We ran PET-MAD-S 1.6 (machine-learned potential) on Ag2Mg4Ga2Se7S (space group Pm) and found that its compression modulus is 51 GPa.
When a (11-20) slab of trigonal Zn3SeTe2 (space group No. 156) (6.4 Å film) is calculated with DFT-r2SCAN, the surface energy γ is 0.34 J m⁻².
We ran DFT-r2SCAN on a (110) slab of tetragonal ZrTi2N2O (space group No. 107) (4.4 Å film) and found that its work function is 2.44 eV.
When LuAlTa2O8 (space group Immm) is calculated with DFT-PBEsol, the mean electronic dielectric constant ε_∞ is 4.891 and the polarization-averaged long-wavelength refractive index is 2.212.
We ran DFT-PBEsol on a (11-20) slab of trigonal AlGaAs2 (space group No. 156) (8.0 Å film) and found that its ionization potential is 5.38 eV.
We ran DFT-r2SCAN on the (110) surface of chalcopyrite CuInS2 (space group I-42d) (5.8 Å film) and found that its calculated E_g^dir is 1.234 eV. Measurements on bulk CuInS2 (tetragonal, I-42d) find a band gap of 1.5 eV (direct).
We ran PBE+D3(BJ) on hexagonal Ga2TeSe (space group No. 187) and found that its length of lattice vector a is 3.935 Å and its c is 16.28 Å.
When the (11-20) surface of PbGeCSi (space group P3m1) (3.8 Å film) is calculated with PET-OMat-S (machine-learned potential), the surface energy γ is 0.63 J m⁻².
We ran DFT-PBE on Na3Sc3Ag6As4P2 (space group P321) and found that its length of lattice vector a is 6.906 Å and its c is 8.548 Å.
We ran DFT-PBEsol on a (001) slab of D1a MoNi4 (7.0 Å film) and found that its surface energy γ is 2.95 J m⁻².
When rhombohedral ScAlCl6 (space group No. 148) is calculated with PET-OMat-S (machine-learned potential), the E_form is -1.91 eV atom⁻¹.
We ran DFT (LDA) on a film, in (0001) orientation, of Tl (about 14 Å thick) and found that its work function is 3.85 eV.
When Y2TaNbO8 (space group C2) is calculated with WC (remark: doubtful: it includes the strain energy of another functional's geometry), the E_form is -3.29 eV atom⁻¹.
When a (11-20) slab of rhombohedral MgCdTe2 (space group No. 160) (6.9 Å film) is calculated with PBE+D4, the ionization potential is 5.43 eV.
We ran DFT-PBE on neutral interstitial scandium (Sc(i)) in hexagonal InScO3 (space group No. 194) (30-atom cell) and found that its maximum atomic displacement in the host lattice is 0.931 Å.
We ran PBE+D3(BJ) on the (010) surface of InAl2Sb3 (space group Imm2) (20.2 Å film) (remark: doubtful: it includes the strain energy of another functional's geometry) and found that its surface energy γ is 0.75 J m⁻².